Calculated properties

| crystal | space group | case | theory | remark | result |
|---|---|---|---|---|---|
| amorphous ternary oxide containing indium and gallium in a mole ratio of 3 to 1 | - | O atom (bonded to 2 In and 1 Ga at 1.81 to 2.14 Å), quenched structure 7, no defects | DFT (r2SCAN) | such values missed their lab check; a learned potential made the glass | quadrupole coupling C_Q of ¹⁷O 4.53 MHz; field-gradient asymmetry η 0.56 |
| m-hafnium(IV) oxide | - | V_O-V_O associate, 4-fold Hf-coordinated O site (mean distance 2.20 Å) and 4-fold Hf-coordinated O site (mean distance 2.20 Å), total magnetic moment 0 μB for q = 0 and 1 μB for q = -1, metastable configuration for q = 0 | hybrid DFT (HSE06) | such values missed their lab check | relaxation energy (charge 0, from the geometry of charge -1) 0.72 eV; Huang Rhys factor (charge 0, from the geometry of charge -1) 21; effective phonon energy (charge 0, along the 0/-1 configuration coordinate) 25 meV; relaxation energy (charge -1, from the geometry of charge 0) 0.68 eV; Huang Rhys factor (charge -1, from the geometry of charge 0) 20; effective phonon energy (charge -1, along the 0/-1 configuration coordinate) 25 meV |
| amorphous In-Ga-Zn-O (In:Ga:Zn = 2:3:1) | - | O atom (bonded to 2 In, 1 Ga and 1 Zn; 3.05 Å from the defect) at interstitial H (charge -1; as H on metal; nearest metals In at 1.8 Å, Ga at 1.9 Å, In at 2.5 Å, Zn at 2.6 Å and In at 3.2 Å) | DFT (r2SCAN) | not checked against measurements; a learned potential made the glass; usually not the lowest form at this charge; without the cell's charged background, about 0.2 eV higher per unit of positive charge; with the core hole its sign may differ | initial-state O 1s binding-energy shift (relative to its element's mean in the defect-free film) -0.32 eV; initial-state O 1s binding-energy shift (relative to the same atom without the defect) -0.16 eV |
| OH-terminated α-cristobalite SiO2(101) with 4.9 single Si-OH groups per nm² | - | band of the Si-O stretch of O bonded to Hf and Si (mixed with the Hf-O stretch of O bonded to Hf and Si; one mode per cell) at the reacting site after the step O-HfBr3* + H → O-HfBr2* + HBr (earlier: HfBr4 binds at O-H and loses Br as HBr), cell area 1.6 nm² | r2SCAN+rVV10 | the product may have lower forms | mean length of the stretching bonds 1.609 Å; Cartesian force constant between the bond's two atoms (along the bond) 25.3 eV/Å²; share of the named motion in the band 57 % |
| hydroxylated rutile SnO2(110) with terminal OH groups at 4.7 per nm² and bridging OH groups at 4.7 per nm² | - | adsorbed product of the step O-H* + Si2Cl6 → O-Si(SiCl3)Cl2* + HCl (SiCl3 = trichlorosilyl), adsorbed at a surface density of 0.78 × 10¹⁴ per cm² | r2SCAN on r2SCAN+rVV10 geometries | the product may have lower forms | shift of the vacuum level by the adsorbate (relative to the adsorbate-free surface) 0.31 eV |
| distorted cubic TaN(100) without adsorbates | - | C atom (bonded to 2 H and 2 C; 2.7 Å above the adsorbate-free surface's top heavy atom) of intact adsorbed BuSH, adsorbed at a surface density of 0.65 × 10¹⁴ per cm² | r2SCAN ΔSCF on r2SCAN+rVV10 geometries | not checked against measurements; the thin slab distorts; the surface is metastable, as it has a lower form; the slab is probably too thin, so it may be 0.4 eV off | initial-state part of the C 1s shift (relative to C bonded to 2 H and 2 C in gaseous BuSH, 1.52 and 1.53 Å from its heavy neighbours, after adding the adsorbate-free surface's work function) 1.14 eV |
| 4H-carborundum | - | Mg_Si-V_Si associate, Si_k–Si_k site pair, M(q = +1) = 1 μ_B, M(q = 0) = 0 μ_B | DFT (r2SCAN) | the spin is unsure; may be a broken-symmetry spin state; the same atoms are lower as another defect; such values missed their lab check | relaxation energy (charge +1, from the geometry of charge 0) 0.21 eV; Huang Rhys factor (charge +1, from the geometry of charge 0) 3.4; effective phonon energy (charge +1, along the +1/0 configuration coordinate) 47 meV; relaxation energy (charge 0, from the geometry of charge +1) 0.30 eV; Huang Rhys factor (charge 0, from the geometry of charge +1) 4.4; effective phonon energy (charge 0, along the +1/0 configuration coordinate) 57 meV |
| hafnium zirconate | Pc, monoclinic | Al_Zr-La_Zr associate, polar orthorhombic phase, Hf and Zr in alternate (001) planes, charge -1, spin 1/2, about C1 symmetry, nucleus: Hf with 7 O at 2.05 to 2.30 Å, 2.14 Å from the atom with the most spin | r2SCAN on HSE06 geometries | this charge is never the stable one | net spin on the atom (in its Voronoi cell) 0.004 electrons |
| HfSiO4 | I41/amd | P on Si's site next to a vacancy of Si, charge 0, C1 symmetry, local vibrational mode: the highest of 2, mainly a stretch of O-O | HSE06 at r2SCAN's lattice | its lab check passed, but had no case like this; may lie within the host's longitudinal optical band | harmonic wavenumber 1261 cm-1 |
| gaseous SeH(SiMe3) | - | name: hydrido(trimethylsilyl)selenium | G0W0@ωB97X-D3(BJ)//ωB97X-D3(BJ) | - | binding energy of occupied level 1 (counted from the highest, with levels of like energy grouped) 8.9 eV; binding energy of occupied level 2 (counted from the highest, with levels of like energy grouped) 10.4 eV; binding energy of occupied level 3 (counted from the highest, with levels of like energy grouped) 11.3 eV; binding energy of occupied level 4 (counted from the highest, with levels of like energy grouped) 12.9 eV; binding energy of occupied level 5 (counted from the highest, with levels of like energy grouped) 13.8 eV; binding energy of occupied level 6 (counted from the highest, with levels of like energy grouped) 14.1 eV |
| H transfer to the surface (SiH3N(CH3)2* → SiH2N(CH3)2* + H*) on the Si-terminated (112) slab of tetragonal MoSi2 with a preadsorbed Cl layer of 8.1 atoms nm⁻² | - | surface cell area 1.24 nm² | harmonic transition-state theory on optB88-vdW//rev-vdW-DF2 | the same calculation in rev-vdW-DF2 missed its lab check on clean surfaces' barriers; the layer has a lower arrangement that the search missed; the saddle has no imaginary mode on a rigid slab; the surface itself rearranges; may include a further rebuilding of the surface; may be too fast, as any rise to the separated fragments isn't counted | log10 of the reaction probability per collision from the gas (300 °C, if the layer doesn't block it) -12.9 |
| S/Nb(110) with 1.1 S atoms nm⁻² adsorbed on the originally clean surface | - | reaction H2S(g) → S(surface) + H2(g), 0.92 nm² surface cell | rev-vdW-DF2//r2SCAN+rVV10 | r2SCAN+rVV10 missed its lab check | mean reaction energy (from zero up to this coverage) -3.38 eV |
| amorphous In-Ga-Zn-O (In:Ga:Zn = 3:2:1) | - | O atom (bonded to 2 In and 1 Ga; 2.71 Å from the defect) at an O vacancy (charge 0; the missing O was bonded to 2 In and 1 Ga; nearest metals In at 1.5 Å, In at 1.8 Å, Ga at 2.2 Å, In at 3.6 Å and Ga at 3.7 Å) | DFT (r2SCAN) | not checked against measurements; a learned potential made the glass; the structure isn't a minimum in HSE06; with the core hole its sign may differ | initial-state O 1s binding-energy shift (relative to its element's mean in the defect-free film) -0.56 eV; initial-state O 1s binding-energy shift (relative to the same atom without the defect) 0.24 eV |
| elementary reaction HfF4(ads) + SiI3(ads) → HfF3(ads) + SiFI3(ads) on the Si-terminated (210) surface of HfSi in the b < c < a setting | - | - | r2SCAN+rVV10//rev-vdW-DF2 | the same calculation in rev-vdW-DF2 missed its lab check; an adsorbate has partly split; close to its periodic image, so may depend on the cell's size; a much lower path may exist; only an estimate, as no saddle converged; further bonds break past the saddle | activation barrier from the separately adsorbed reactants 2.53 eV |
| threefold-coordinated Ge with a dangling bond, bonded to two Ge and one Si, near the interface of SiO2 on strain-relaxed Si0.25Ge0.75(001) | - | 0.5 Å into the Si0.25Ge0.75 from interface 2, total charge 0, reaction: Ge• + HF → Ge-F + H | r2SCAN+rVV10 | one path at one site in one model; not checked against measurements | reaction energy from separated reactants to separated products 0.95 eV |
| gas-phase dissociation CoCp(py) → CoCp + pyridine | - | py: pyridine | ωB97M-V//ωB97X-D3(BJ) | not checked against measurements | bond dissociation energy at 0 K 1.37 eV |
| Si0.5Ge0.5(100)-(2×1), with one H on each dimer atom, after adsorbing 3.3 HCl per nm² | - | removal of one surface atom as SiCl3(g), 1.23 nm² surface cell | RPBE//r2SCAN+rVV10 | not checked against measurements; a rebuilt layer, which a real surface needn't reach; an upper bound; one random arrangement of the alloy | removal energy (at the easiest site found, with any ligands taken from the surface) 2.06 eV |
| InGaZnO4 | P2/m | Mg on Zn's site next to W on In's site, Ga and Zn ordered in rows, charge +2, spin 1/2, on the In site with 6 O at a mean 2.19 Å, about C1 symmetry, nucleus: Mg with 5 O at 1.95 to 2.18 Å, part of the defect, 3.6 Å from the atom with the most spin | hybrid DFT (HSE06) | sensitive to the k-mesh; the isotropic part lacks core polarization | isotropic ²⁵Mg hyperfine coupling a -0.15 MHz; axial ²⁵Mg hyperfine coupling b (A∥ = a + 2b) -0.09 MHz |
| amorphous Ga-Zn oxide (Ga:Zn = 1:1) | - | Zn atom (bonded to 4 O; 2.46 Å from the defect) at interstitial H (charge -1; as a hydroxyl; nearest metals Zn at 2.5 Å, Ga at 2.5 Å, Zn at 2.5 Å, Ga at 2.6 Å and Ga at 3.0 Å) | DFT (r2SCAN) | not checked against measurements; a learned potential made the glass; metals trap two of the electrons; includes a lasting rearrangement of the glass; without the cell's charged background, about 0.2 eV higher per unit of positive charge; with the core hole its sign may differ | initial-state Zn 1s binding-energy shift (relative to its element's mean in the defect-free film) 0.63 eV; initial-state Zn 1s binding-energy shift (relative to the same atom without the defect) 0.53 eV |
| O interstitial near the Al2O3/Al0.25Ga0.75N(0001) interface | - | 0.9 Å into the amorphous Al2O3 from interface 1, the Ga face, (0001), of Al0.25Ga0.75N against Al2O3, bonded to 3 Al at charge +1, bonded to 3 Al at charge -2 | hybrid DFT (HSE06) | one site in one model; the defect moves or rebonds away from this site; its depth differs with its charge | net spin moment (charge state +1) 1 μB; length of the O atom's shortest bond, to Al (charge state +1) 1.765 Å; intrinsic atomic orbital (IAO) charge of the O atom (charge state +1) -0.87 e; largest Hirshfeld spin of one atom, on N (charge state +1) 0.37 μB |
| zirconium(III) nitride | Fm-3m, cubic | under equibiaxial tensile strain in the (111) plane, relaxed along the normal | DFT (r2SCAN) | past the first instability in r2SCAN | volume change (at 20% biaxial strain) -5.8 % |
| a-Si2N2O (1.7 NH2 nm⁻², 3.4 OH nm⁻², 3.4 NH nm⁻²) | - | etch step (*NH)(*O)Si(OH)2 + H2O(g) → (*NH)Si(OH)3 + *OH (H2O breaking the Si-O back bond, with a neighbouring group of the surface as the proton's relay; once the site has reacted with 1 H2O), Si center with bond distances of 1.62, 1.63 and 1.66 Å to O and 1.71 Å to N before reaction, 1.66 Å bond cleaved, 1.18 nm² simulation cell | HSE06-D3(BJ)//r2SCAN+rVV10 | not checked against measurements; its edge-sharing tetrahedra may be unusually reactive; one patch of a glass that a learned potential made; one site of one small amorphous model; the surface is metastable, as it has a lower form | reaction energy (from the separated reactants to the product) 0.45 eV |
| shorted FeCAP made of (001)-oriented Pca21 ZrO2 and (0001)-oriented, nitrogen-terminated WN electrodes | - | sharp-interface monodomain model, 8 cation planes, WN (NiAs prototype) strained to the film's in-plane cell, cubic fluorite reference for P | PBEsol with a finer k-mesh on r2SCAN+rVV10 geometries | the same calculation in HSE06 missed its lab check; the electrode is strained by up to 6.8%; an electrode reconstructed | electron barrier (interface that the polarization points away from) 0.94 eV; electron barrier (interface that the polarization points toward) 2.90 eV; hole barrier (interface that the polarization points toward) 0.98 eV |
| amorphous In-Ga oxide (In:Ga = 1:1) | - | In atom (with a share of the trapped electrons; neighbours O at 2.11, 2.20, 2.24 and 2.33 Å; nearest metal In at 2.66 Å; 3.5 Å from the defect) at interstitial H (charge -1; as a hydroxyl; nearest metals Ga at 2.3 Å, Ga at 2.6 Å, In at 2.6 Å, Ga at 2.6 Å and In at 2.7 Å) | HSE06 on r2SCAN geometries | such values missed their lab check, which had only other elements; a learned potential made the glass; metals trap two of the electrons, and in HSE06 such forms are almost never as stable as charge +1; includes a lasting rearrangement of the glass | quadrupole coupling C_Q of ¹¹⁵In -292 MHz; field-gradient asymmetry η 0.63 |
| CH2CH2OH adsorbed on Cl-precovered Ru(0001) with 5.9 Cl atoms per nm² | - | surface cell area 1.02 nm² | optB88-vdW//rev-vdW-DF2 | the same calculation in rev-vdW-DF2 missed its lab check on clean surfaces | formation energy (against CH4(g), H2O(g) and H2(g)) 1.20 eV; change in adsorption energy from the clean surface (positive if weaker) -0.02 eV |
| gallium monoarsenide | - | Te_As-V_As associate, N↑ − N↓ equivalent to 0 μB at q = +2 and 1 μB at q = +1 | DD-r2SCAN | one charge is never the lowest (negative U) | mass-weighted displacement ΔQ between the charge states (+2/+1) 5.77 amu^½ Å; largest displacement of an atom between the charge states (+2/+1) 0.61 Å |
| fluorinated (111)-oriented bixbyite Y2O3 surface with 3.1 μ-F per nm² | - | surface Y atom (bonded to 5 O, and to Cl of the adsorbate; 1.4 Å below the adsorbate-free surface's top heavy atom) beside reacted MoO2Cl2 (split into ClMoO2 (on O and Y) and Cl (on Y)), adsorbed at a surface density of 0.52 × 10¹⁴ per cm² | HSE06 ΔSCF on r2SCAN+rVV10 geometries | its lab check passed, but had no case like this; its calibration, in a metal, may not carry over; other products may be lower; less sure for a transition metal in a compound | core-level Y 3d5/2 binding energy (from the vacuum level of the adsorbate-free surface, calibrated to one measured line) 161.50 eV |
| non-crystalline Al2O3 confined between the (001) faces of two TaN electrodes | - | Al atom (bonded to 4 O at 1.75 to 1.85 Å; 3.4 Å into the amorphous Al2O3 from the electrode's outer plane) in a stack | LAK ΔSCF on r2SCAN geometries | atoms' shifts narrowly missed their lab check; one small model of the interface; the stack has a lower, rebuilt form; the shift's zero is unsure by a few tenths of an eV; the frozen core made Al's shifts 12% off in test molecules | core-level Al 2p binding-energy shift (relative to the mean line 3 to 5.5 Å from the metal in the amorphous Al2O3) 0.20 eV |
| cleavage of the Hf–O bond by aqueous OH⁻ in the Hf(OH)F2-OHf(OH)3 cluster model of HfO2 | - | 3 additional explicit water molecules, 1 M etchant, hydrolysis | LC-ωPBE-D3(BJ)/SMD//B3LYP-D4 | this method missed its lab check; includes the metal's uptake of water; the metal may hold too few waters; forms with a further bridge, which can be much lower, were left out | Gibbs energy of the reactant complex relative to the separated reactants (25 °C) -169.6 kJ/mol; Gibbs energy of the transition state relative to the separated reactants (Hf-O breaks, 25 °C) -103.5 kJ/mol; Gibbs energy of the product complex relative to the separated reactants (25 °C) -117.2 kJ/mol |
| amorphous In-Zn oxide (In:Zn = 1:3) | - | In atom (bonded to 5 O; 3.68 Å from the defect) at an O vacancy holding one H (charge +1; as H on metal; the missing O was bonded to 1 In and 3 Zn; nearest metals Zn at 1.7 Å, Zn at 2.2 Å, In at 2.2 Å, Zn at 2.5 Å and Zn at 3.2 Å) | DFT (r2SCAN) | not checked against measurements; a learned potential made the glass; without the cell's charged background, about 0.2 eV higher per unit of positive charge; with the core hole its sign may differ | initial-state In 1s binding-energy shift (relative to its element's mean in the defect-free film) -0.08 eV; initial-state In 1s binding-energy shift (relative to the same atom without the defect) 0.03 eV |
| clean (-111)-oriented monoclinic ZrO2 surface | - | N atom (in C12H29N3Ta; bonded to 2 C and Ta; one of 2 alike) of reacted Ta(NtBu)(NEt2)3 (split into C12H29N3Ta (on O and Zr) and C4H10N (on Zr)), adsorbed at a surface density of 0.56 × 10¹⁴ per cm² | r2SCAN on r2SCAN+rVV10 geometries | other products may be lower | Bader charge of N (ground state) -1.28 e; Bader charge of N (with the core hole, counting its charge) -1.18 e; adsorbate's gain of Bader electrons with the core hole (which overstates the charge transfer) 0.18; range of the initial-state N 1s shifts over the like atoms (highest less lowest) 0.08 eV |
| amorphous ternary oxide containing indium and gallium in a mole ratio of 1 to 5 | - | O atom (bonded to 1 In and 2 Ga; 2.81 Å from the defect) at an O vacancy holding one H (charge -1; as H on metal; the missing O was bonded to 1 In and 2 Ga; nearest metals In at 1.8 Å, Ga at 2.0 Å, Ga at 2.2 Å, Ga at 3.3 Å and Ga at 3.5 Å) | DFT (r2SCAN) | such values missed their lab check; a learned potential made the glass; metals trap two of the electrons, and in HSE06 such forms are almost never as stable as charge +1 | quadrupole coupling C_Q of ¹⁷O 4.54 MHz; field-gradient asymmetry η 0.21 |